Relaxed structures from a DFT study of randomly placed P atoms on Al sites in CuAl2 (I4/mcm); 6.2 per 100 lattice sites, or 9% of the Al sites

They can include metastable forms, forms that only their symmetry keeps from distorting, and reference structures, such as a clean host or a free molecule. Many lattices were held, and may come from another functional. Learned potentials proposed many of the starting structures, and made any amorphous part.

A periodic cell (127 Al, 70 Cu and 13 P atoms), relaxed in PBEsol with the lattice free:
210
Lattice="-11.929 -5.9769 4.8818 -5.9268 11.8982 -4.8582 -2.9739 -8.9239 -12.1333" pbc="T T T"
Cu -8.881 2.925 -15.777
Al -8.09 -0.845 -14.564
P -9.841 0.963 -14.627
Cu -11.82 0.013 -13.401
Cu -8.873 2.913 -13.378
Cu -8.937 -2.998 -13.348
Al -13.904 -5.059 -12.152
Al -10.978 -3.888 -12.183
Al -6.962 -2.052 -12.152
Al -12.839 -1.987 -12.197
Al -13.933 0.941 -12.218
Al -10.91 2.019 -12.172
Al -3.951 -6.934 -12.109
Al -8.124 -5.145 -12.129
Al -16.85 -3.982 -12.13
Al -5.049 -3.962 -12.098
Al -18.753 -2.077 -12.091
Al -15.798 -0.977 -12.126
Al -9.883 -1.017 -12.086
Al -7.942 0.902 -12.096
Cu -11.897 -0.02 -10.959
Cu -8.867 2.958 -10.954
Cu -9 -8.86 -10.917
Cu -17.882 -5.988 -10.887
Cu -6.018 -5.964 -10.906
Cu -11.881 -5.921 -10.906
Cu -14.787 -3.027 -10.928
Cu -8.977 -3.043 -10.904
Cu -5.895 -0.022 -10.927
Al -12.915 1.985 -9.87
Al -10.866 3.992 -9.875
P -12.776 -3.867 -9.815
Al -9.806 0.88 -9.789
Al -7.935 5.006 -9.753
Al -9.906 -10.938 -9.68
Al -12.899 -9.89 -9.654
Al -6.926 -9.799 -9.663
Al -11.01 -7.921 -9.651
Al -4.992 -7.935 -9.699
Al -13.95 -6.939 -9.717
Al -15.86 -5.022 -9.731
Al -3.942 -4.994 -9.714
Al -18.713 -3.914 -9.702
Al -6.933 -3.919 -9.714
Al -11.046 -2.085 -9.711
Al -16.81 -2.045 -9.691
Al -5.005 -2.031 -9.692
Al -19.874 -0.981 -9.704
Al -7.935 -1.003 -9.737
Al -13.938 -0.914 -9.725
Al -15.822 0.958 -9.702
Al -6.87 2.045 -9.699
Al -16.952 -8.005 -9.636
Al -7.966 -6.903 -9.648
Al -9.853 -5.007 -9.603
Cu -8.966 -8.881 -8.47
Cu -17.881 -5.977 -8.457
Cu -5.956 -5.914 -8.474
Cu -12.018 -5.82 -8.486
Cu -14.752 -3.07 -8.498
Cu -8.952 -2.942 -8.476
Cu -17.824 -0.013 -8.48
Cu -5.963 0.008 -8.484
Cu -11.902 0.105 -8.502
Cu -14.847 2.978 -8.481
Cu -9.011 2.974 -8.492
Cu -5.874 5.938 -8.521
Cu -11.914 -11.892 -8.432
Cu -14.919 -8.912 -8.428
P -11.316 2.394 -8.01
Al -8.02 0.957 -7.364
P -12.973 4.027 -7.354
Al -6.901 -7.967 -7.269
P -15.946 -7.032 -7.25
Al -3.881 -6.886 -7.349
Al -14.186 -5.258 -7.277
Al -2 -4.998 -7.293
Al -16.862 -3.918 -7.259
Al -5.034 -3.868 -7.261
Al -10.968 -3.846 -7.25
Al -18.768 -2.048 -7.272
Al -12.85 -1.931 -7.279
Al -15.822 -1.063 -7.264
Al -9.968 -0.963 -7.322
Al -3.959 -0.937 -7.253
Al -4.961 2.046 -7.324
Al -16.871 2.051 -7.262
Al -6.91 3.929 -7.33
Al -7.894 6.904 -7.311
Al -13.982 -10.996 -7.228
Al -10.979 -9.855 -7.243
Al -12.844 -7.952 -7.239
Al -9.939 -6.829 -7.241
Al -8.005 -4.955 -7.246
Al -6.97 -1.955 -7.223
Al -13.971 0.87 -7.227
Al -9.778 5.02 -7.229
Cu -8.96 -8.878 -6.053
Cu -5.962 -5.93 -6.07
Cu -2.959 -2.966 -6.085
Cu -17.825 -0.011 -6.063
Cu -8.898 2.922 -6.054
Cu -14.733 2.953 -6.054
Cu -11.887 5.813 -6.075
Cu -5.865 5.898 -6.098
Cu -8.918 8.937 -6.084
Cu -11.918 -11.916 -6.029
Cu -14.906 -8.935 -6.032
Cu -11.995 -5.838 -6.044
Cu -14.763 -3.104 -6.047
Cu -8.955 -2.898 -6.017
Cu -11.885 0.028 -6.03
Cu -6.043 0.08 -6.044
Al -3.91 -5.007 -4.891
Al -5.011 -2.027 -4.865
Al -13.944 -0.929 -4.874
Al -9.737 0.714 -4.92
Al -15.824 0.945 -4.89
P -6.861 2.088 -4.949
Al -5.059 3.83 -4.873
Al -16.837 3.932 -4.861
P -10.754 3.875 -4.85
Al -7.915 5.029 -4.884
Al -9.823 6.914 -4.904
Al -6.867 7.931 -4.932
Al -12.832 -9.852 -4.811
Al -10.979 -7.903 -4.811
Al -13.953 -6.933 -4.777
Al -7.988 -6.873 -4.833
Al -15.858 -5.027 -4.763
Al -9.838 -4.968 -4.836
P -12.835 -3.877 -4.778
Al -6.905 -3.946 -4.831
Al -16.838 -2.053 -4.844
Al -11.094 -2.116 -4.835
P -7.983 -1.023 -4.762
Al -2.012 -0.988 -4.849
Al -3.94 0.882 -4.844
Al -18.755 2.019 -4.849
Al -12.59 2.149 -4.813
Al -13.938 4.969 -4.774
Cu -6.076 0.014 -3.653
Cu -8.811 2.816 -3.669
Cu -11.84 5.855 -3.668
Cu -14.901 -8.95 -3.61
Cu -5.923 -5.988 -3.627
Cu -11.941 -5.853 -3.622
Cu -14.823 -2.964 -3.61
Cu -2.993 -3.002 -3.65
Cu -8.9 -2.89 -3.606
Cu -11.924 0 -3.616
Cu -14.764 2.868 -3.627
Cu -2.986 2.937 -3.63
Cu -5.932 5.943 -3.644
Cu -8.841 8.934 -3.645
Al -5.013 -3.958 -2.468
Al -3.924 -0.939 -2.469
Al -6.881 3.929 -2.454
Al -9.852 4.866 -2.509
Al -8.006 6.815 -2.469
Al -10.923 7.97 -2.465
Al -12.859 -7.939 -2.391
Al -9.932 -6.873 -2.397
Al -13.963 -5.002 -2.373
Al -8.002 -5 -2.445
Al -10.857 -3.931 -2.4
Al -12.822 -2.076 -2.382
Al -0.947 -2.025 -2.45
Al -15.695 -0.865 -2.386
P -13.914 0.878 -2.417
Al -2.013 0.937 -2.425
Al -10.833 1.914 -2.395
Al -16.907 2.008 -2.435
Al -5.018 1.967 -2.42
Al -12.783 3.864 -2.36
Al -15.795 4.914 -2.41
Al -3.946 4.969 -2.396
Al -9.997 -1.018 -2.33
Al -7.997 0.873 -2.273
Al -13.934 6.839 -2.341
P -6.68 -2.357 -1.647
Cu -11.936 -5.871 -1.163
Cu -14.881 -2.976 -1.164
Cu -8.911 -2.984 -1.152
Cu -5.961 -0.107 -1.223
Cu -12.002 -0.047 -1.159
Cu -14.834 2.867 -1.208
Cu -8.864 2.937 -1.193
Cu -3.03 2.93 -1.184
Cu -11.84 5.921 -1.24
Al -1.979 -0.968 -0.008
Al -3.901 0.873 0.013
Al -16.877 3.859 -0.036
Al -9.845 -5.051 0.058
Al -6.949 -4.064 0.137
P -12.912 -3.938 0.073
Al -11.103 -2.174 0.082
Al -4.944 -1.995 0.132
Al -14.021 -0.95 0.116
Al -8.109 -0.939 0.119
Al -15.889 0.946 0.085
Al -9.994 0.955 0.061
Al -12.868 1.98 0.056
P -6.956 2.015 0.089
Cu -11.912 -5.954 1.243
Cu -8.984 -3.025 1.283
Cu -11.969 -0.075 1.274
Al -10.968 -3.941 2.543
Al -12.92 -2.048 2.549
Cu -11.891 -5.991 3.665

A periodic cell (127 Al, 70 Cu and 13 P atoms), relaxed in PBEsol with the lattice free:
210
Lattice="-2.9636 -2.9949 -12.1821 -2.9487 -14.8647 2.4057 -14.8401 2.9981 2.4415" pbc="T T T"
Cu -5.997 -5.987 -10.967
Cu -8.967 -3.035 -10.957
Cu -2.98 -2.976 -10.967
Al -7.895 -12.9 -9.756
Al -4.971 -8.049 -9.768
Al -6.896 -3.909 -9.752
Al -12.693 -3.809 -9.774
P -10.9 -2.057 -9.752
Al -9.746 -10.989 -9.737
Al -6.876 -9.965 -9.746
Al -11.104 -8.123 -9.732
P -7.974 -6.96 -9.739
Al -9.725 -5.199 -9.702
Al -3.951 -5.026 -9.744
Al -5.004 -2.07 -9.735
Al -13.951 -0.915 -9.74
Cu -11.839 -11.834 -8.555
Cu -6.026 -5.989 -8.568
Cu -8.817 -14.853 -8.517
Cu -5.875 -11.978 -8.534
Cu -14.811 -8.924 -8.533
Cu -8.936 -8.876 -8.543
Cu -17.804 -5.991 -8.535
Cu -11.857 -5.971 -8.549
Cu -14.824 -2.955 -8.549
Cu -8.944 -3.02 -8.545
Cu -2.985 -2.97 -8.549
Al -19.843 -11.004 -7.387
P -16.852 -9.936 -7.352
Al -3.961 -6.937 -7.398
Al -15.745 -6.846 -7.391
Al -13.847 -4.936 -7.399
Al -10.847 -15.818 -7.319
Al -5.089 -15.708 -7.336
Al -18.786 -13.878 -7.315
Al -12.758 -13.897 -7.348
P -6.847 -13.919 -7.329
Al -15.733 -12.907 -7.33
Al -9.828 -12.818 -7.323
Al -13.839 -10.957 -7.335
Al -7.928 -10.908 -7.326
Al -4.945 -9.915 -7.335
Al -18.594 -8.123 -7.306
Al -6.869 -8.009 -7.329
Al -7.983 -5.013 -7.255
Al -10.927 -3.964 -7.271
Al -4.964 -3.963 -7.317
Al -16.863 -3.938 -7.308
Al -12.839 -2.053 -7.266
Al -6.881 -2.044 -7.321
Al -9.829 -0.974 -7.323
Al -15.791 -0.943 -7.325
Al -10.897 -9.851 -7.248
Al -12.861 -7.936 -7.223
Al -9.908 -6.916 -7.245
Cu -14.791 -14.955 -6.141
Cu -8.801 -14.878 -6.096
Cu -17.799 -11.854 -6.126
Cu -11.83 -11.906 -6.112
Cu -5.909 -11.949 -6.114
Cu -14.892 -8.924 -6.128
Cu -8.87 -8.917 -6.098
Cu -17.755 -5.981 -6.096
Cu -5.908 -5.978 -6.117
Cu -11.936 -5.946 -6.058
Cu -14.869 -3.026 -6.085
Cu -8.899 -2.972 -6.081
Cu -2.895 -3.035 -6.075
Cu -11.862 -0.008 -6.118
Al -6.823 -3.908 -4.967
Al -15.794 0.973 -4.968
Al -16.847 -13.92 -4.928
Al -10.864 -13.923 -4.9
Al -13.855 -12.872 -4.929
Al -7.917 -12.856 -4.897
Al -15.76 -10.938 -4.928
Al -9.8 -10.939 -4.87
Al -3.872 -10.909 -4.869
Al -12.778 -9.89 -4.92
Al -6.878 -9.92 -4.89
Al -5.026 -7.992 -4.87
P -13.816 -6.928 -4.872
Al -7.931 -6.893 -4.922
Al -15.599 -5.159 -4.907
Al -3.823 -5.113 -4.944
Al -9.86 -5.011 -4.912
Al -16.881 -2.012 -4.942
Al -10.905 -1.994 -4.865
Al -4.88 -2.041 -4.876
Al -13.905 -0.978 -4.942
Al -7.939 -0.966 -4.858
Al -6.806 -15.849 -4.834
Al -4.898 -13.93 -4.818
Al -18.695 -9.838 -4.831
Al -10.865 -7.971 -4.828
Al -16.851 -7.934 -4.807
Al -12.821 -3.87 -4.844
Cu -8.865 -14.894 -3.659
Cu -17.785 -11.866 -3.685
Cu -11.829 -11.903 -3.685
Cu -5.893 -11.892 -3.677
Cu -14.788 -8.883 -3.709
Cu -2.951 -8.788 -3.679
Cu -17.726 -5.851 -3.658
Cu -5.921 -5.904 -3.665
Cu -11.935 0.056 -3.67
Cu -8.85 -8.888 -3.648
Cu -11.842 -5.923 -3.641
Cu -2.865 -3.109 -3.645
Cu -14.922 -2.992 -3.641
Cu -8.85 -3.024 -3.649
Al -15.731 -12.829 -2.577
P -16.92 -3.873 -2.553
Al -4.973 -15.828 -2.514
Al -6.855 -13.904 -2.501
Al -13.829 -10.912 -2.514
Al -4.954 -9.888 -2.455
Al -10.889 -9.844 -2.471
Al -12.786 -7.938 -2.48
Al -10.988 -3.859 -2.455
Al -5.17 -3.754 -2.516
Al -9.921 -0.914 -2.453
Al -15.585 -0.72 -2.533
Al -12.81 -13.902 -2.442
Al -9.816 -12.855 -2.444
Al -3.899 -12.843 -2.426
Al -7.923 -10.925 -2.427
Al -16.807 -9.853 -2.441
Al -6.815 -7.986 -2.433
Al -15.759 -6.893 -2.384
Al -9.732 -6.774 -2.449
Al -3.873 -6.778 -2.399
Al -13.875 -4.96 -2.373
P -7.952 -5.014 -2.409
Al -12.892 -2.016 -2.429
P -6.976 -1.955 -2.414
P -3.909 -1.003 -2.427
P -13.861 1.02 -2.438
P -2.127 -5.005 -2.256
Cu -14.78 -8.921 -1.252
Cu -8.926 -2.986 -1.26
Cu -11.945 0.08 -1.26
Cu -8.845 -14.931 -1.216
Cu -17.664 -11.906 -1.216
Cu -11.852 -11.86 -1.244
Cu -5.923 -11.941 -1.22
Cu -8.877 -8.86 -1.222
Cu -2.978 -8.86 -1.239
Cu -11.833 -5.919 -1.212
Cu -5.955 -5.887 -1.245
Cu -3.032 -2.967 -1.242
Cu -15.065 -2.857 -1.226
Cu -5.907 -0.002 -1.229
Al -13.97 -12.656 -0.062
P -15.688 -10.823 -0.088
Al -7.95 -0.991 -0.093
Al -9.897 0.958 -0.106
Al -5.102 -14.063 -0.038
Al -10.922 -13.878 -0.037
Al -7.991 -12.788 -0.022
Al -3.896 -10.963 -0.037
Al -9.843 -10.876 -0.016
Al -6.849 -9.862 -0.011
Al -12.721 -9.807 -0.007
Al -16.876 -7.88 -0.043
Al -10.849 -7.89 0.013
Al -4.963 -7.919 -0.01
Al -13.845 -6.909 -0.005
Al -7.932 -6.875 -0.008
Al -15.746 -5.015 -0.005
Al -3.998 -4.961 0.034
Al -9.887 -4.939 0.004
Al -6.96 -3.958 -0.012
Al -12.88 -3.872 -0.02
Al -0.992 -3.932 0.011
Al -10.924 -1.974 -0.003
Al -4.994 -1.997 -0.023
Al -2.034 -0.961 0.04
Al -13.855 -0.948 0.033
Al -2.042 -6.92 0.08
Al -15.748 0.936 0.074
Cu -17.811 -11.934 1.186
Cu -11.874 -11.87 1.193
Cu -5.945 -11.922 1.201
Cu -2.915 -8.967 1.214
Cu -14.836 -8.941 1.173
Cu -8.864 -8.872 1.233
Cu -11.865 -5.926 1.242
Cu -5.982 -5.912 1.243
Cu -8.877 -2.951 1.22
Cu -14.932 -2.945 1.197
Cu -11.836 0.034 1.211
Al -3.947 -12.905 2.336
Al -9.82 -12.851 2.415
Al -7.919 -10.917 2.443
Al -16.84 -9.895 2.353
Al -10.913 -9.899 2.443
Al -15.804 -6.907 2.356
P -9.885 -6.905 2.402
Al -13.902 -4.975 2.377
Al -10.968 -3.832 2.412
Al -12.863 -1.973 2.414
Al -6.883 -13.894 2.488
Al -15.784 -12.82 2.46
Al -13.857 -10.935 2.462
Al -12.844 -7.973 2.455
Al -13.904 0.971 2.451
Cu -11.83 -11.98 3.637
Cu -17.821 -11.879 3.605
Cu -14.827 -8.901 3.625

A periodic cell (127 Al, 70 Cu and 13 P atoms), relaxed in PBEsol with the lattice free:
210
Lattice="11.9349 -5.9514 0.0051 -2.9876 -8.9451 12.1181 -2.9893 -8.9277 -12.1059" pbc="T T T"
Cu 8.93 -14.845 -10.927
Al 3.953 -12.871 -9.695
Al 2.032 -10.994 -9.694
Al -0.993 -9.909 -9.694
Al 6.925 -13.89 -9.64
Cu 2.963 -14.894 -8.457
Cu 8.918 -14.929 -8.485
Cu -0.051 -11.942 -8.483
Cu 5.961 -11.888 -8.451
Cu 2.955 -8.931 -8.487
Al 0.919 -9.906 -7.356
Al -0.985 -8.002 -7.35
Al 6.876 -15.781 -7.273
Al -0.909 -13.971 -7.253
Al 4.993 -13.903 -7.257
Al 8 -12.859 -7.26
Al -2.187 -11.089 -7.266
Al 3.896 -10.964 -7.29
Al 6.883 -9.844 -7.26
Al 1.988 -12.871 -7.23
Cu 5.933 -17.851 -6.066
Cu -2.974 -8.971 -6.06
Cu 2.899 -8.911 -6.063
Cu 0.004 -6.005 -6.052
Cu 2.977 -14.89 -6.009
Cu -0.069 -11.871 -6.046
Cu 5.957 -11.89 -6.04
Al -0.77 -9.676 -4.958
Al 6.931 -19.854 -4.896
Al 3.965 -12.867 -4.852
Al 2.018 -10.988 -4.911
Al 7.978 -10.932 -4.886
Al 4.95 -9.857 -4.918
Al 6.921 -7.966 -4.901
Al -2.056 -6.885 -4.912
Al 3.983 -6.908 -4.863
Al 2.026 -16.915 -4.846
Al 7.937 -16.886 -4.823
Al -0.953 -15.807 -4.809
Al 5.076 -15.754 -4.806
Al 0.958 -13.868 -4.761
Al 6.998 -13.859 -4.777
Al -2.047 -12.854 -4.829
P 1.003 -7.928 -4.814
Al -0.956 -3.964 -4.828
Cu 5.878 -17.917 -3.635
Cu -3.049 -14.856 -3.623
Cu 3.005 -14.932 -3.593
Cu -0.103 -11.78 -3.604
Cu 5.951 -11.828 -3.606
Cu -2.87 -8.967 -3.635
Cu 8.944 -8.979 -3.61
Cu 2.957 -8.931 -3.641
Cu 0.041 -6.01 -3.644
P 2.021 -12.889 -2.512
Al 3.784 -11.065 -2.475
P 6.903 -9.89 -2.509
Al 5.156 -8.117 -2.461
Al 8.012 -6.901 -2.454
Al 3.947 -5.052 -2.475
Al 0.899 -3.885 -2.464
Al 5.206 -20.089 -2.392
Al 2.194 -18.692 -2.358
Al -1.988 -16.93 -2.43
P 3.986 -16.876 -2.39
P -4.96 -15.885 -2.415
Al 0.88 -15.856 -2.387
Al 6.892 -15.84 -2.419
Al -1.005 -13.977 -2.407
Al 5.021 -13.887 -2.367
P 8.016 -12.989 -2.433
Al -3.845 -12.705 -2.406
Al 9.824 -11.159 -2.43
P -2.086 -10.913 -2.43
Al -0.881 -7.994 -2.393
Al 0.999 -9.881 -2.339
Al 10.893 -7.936 -2.309
P 2.285 -6.692 -1.681
Cu 3.037 -20.836 -1.212
Cu 0.036 -17.913 -1.197
Cu 5.948 -17.909 -1.233
Cu -3.061 -14.859 -1.215
Cu 8.917 -14.852 -1.212
Cu 2.911 -14.809 -1.208
Cu 0.108 -11.99 -1.211
Cu 5.953 -11.823 -1.2
Cu 8.861 -9.079 -1.23
Cu 3.025 -8.92 -1.225
Cu 0.048 -5.972 -1.225
Cu 5.994 -6.002 -1.215
Cu 3.002 -3.033 -1.234
Al 4.949 -15.855 -0.057
Al -1.059 -9.96 -0.057
Al -0.948 -3.953 -0.059
Al 0.965 -19.926 -0.002
Al -2.033 -18.841 -0.017
Al -3.947 -16.92 -0.024
Al 1.996 -16.911 0.045
Al 7.95 -16.91 0.042
Al -1.03 -15.907 -0.011
Al 6.872 -13.919 -0.002
Al -2.032 -12.866 0.042
Al 3.819 -12.728 0.048
Al 5.021 -9.833 0.019
Al 6.923 -7.986 0.013
Al -2.008 -6.906 0.041
Al 8.131 -5.11 -0.01
Al 5.045 -3.956 -0.032
Al 0.991 -2.023 -0.03
Al 5.023 -21.729 0.064
Al 6.917 -19.836 0.076
Al 3.935 -18.836 0.076
Al 0.856 -14.038 0.064
P 2.039 -10.929 0.119
Al 0.857 -8.038 0.108
Al 4.041 -6.989 0.106
P 9.967 -6.843 0.051
Al 2.014 -4.963 0.091
Al 7.976 -10.928 0.161
Cu 2.969 -20.872 1.229
Cu -0.033 -17.885 1.222
Cu 5.934 -17.824 1.225
Cu -3 -14.905 1.217
Cu 2.968 -14.858 1.198
Cu 8.92 -14.882 1.213
Cu 0.029 -11.904 1.197
Cu 5.93 -11.88 1.216
Cu 2.979 -8.985 1.231
Cu 8.974 -8.859 1.176
Cu 6.008 -5.976 1.226
Cu -0.003 -5.947 1.24
Cu 3.01 -2.982 1.193
Al 10.966 -7.942 2.319
Al 2.002 -18.835 2.434
Al -2.07 -16.946 2.418
Al 3.894 -16.921 2.424
Al -5.042 -15.842 2.421
Al 0.925 -15.845 2.442
Al -0.98 -13.943 2.444
Al 4.992 -13.916 2.409
Al 8.007 -12.88 2.425
Al -2.042 -10.979 2.421
Al 9.948 -10.934 2.424
Al -0.961 -7.983 2.45
Al 2.025 -6.929 2.435
Al 8.028 -6.843 2.447
Al 3.94 -5.027 2.42
Al 0.937 -3.905 2.401
Al 4.998 -19.883 2.457
Al 6.886 -15.825 2.454
Al -3.952 -12.856 2.451
Al 1.989 -12.9 2.481
Al 3.874 -11.014 2.463
Al 0.934 -9.886 2.451
Al 5.115 -8.105 2.464
P 6.881 -9.873 2.683
Cu 5.938 -17.851 3.65
Cu -3 -14.911 3.641
Cu 2.976 -14.9 3.627
Cu -0.018 -11.911 3.637
Cu 5.957 -11.899 3.624
Cu -2.995 -8.962 3.635
Cu 2.976 -8.949 3.649
Cu 8.957 -8.931 3.601
Cu -0.002 -5.925 3.661
Al 6.91 -19.903 4.844
Al 1.99 -16.905 4.845
Al 5.026 -15.812 4.845
Al 8.011 -11.038 4.784
Al 6.962 -7.903 4.837
Al 3.956 -6.937 4.842
Al 7.995 -16.942 4.868
Al -0.977 -15.852 4.851
Al 0.94 -13.947 4.872
Al 6.92 -13.92 4.861
Al -2.035 -12.883 4.865
Al 3.942 -12.856 4.855
Al 2.017 -10.969 4.868
Al -0.966 -9.895 4.859
Al 4.936 -9.915 4.851
Al 0.936 -7.986 4.867
Al -2.018 -6.978 4.854
P -0.992 -3.958 4.881
Cu 3.003 -14.876 6.042
Cu 5.959 -17.873 6.071
Cu -0.005 -11.894 6.065
Cu 5.967 -11.864 6.076
Cu -2.986 -8.955 6.072
Cu 2.969 -8.918 6.081
Cu -0.002 -5.934 6.051
P 6.756 -9.715 6.727
Al -0.926 -13.948 7.235
Al 2.026 -12.888 7.246
Al 7.994 -12.874 7.236
Al 6.919 -15.854 7.278
Al 5.029 -13.916 7.269
Al -2.048 -10.976 7.283
Al 3.907 -11.002 7.332
Al 0.953 -9.878 7.294
Al -0.966 -7.975 7.3
Cu 2.992 -14.928 8.48
Cu 0.001 -11.948 8.482
Cu 6.032 -11.83 8.485
Cu 3.057 -8.969 8.494
Cu -2.983 -8.927 8.5
Al 6.879 -13.936 9.638
Al 3.992 -12.898 9.718
Al 2.062 -11.006 9.693
Al -0.922 -9.923 9.69
Cu 8.947 -14.847 10.895
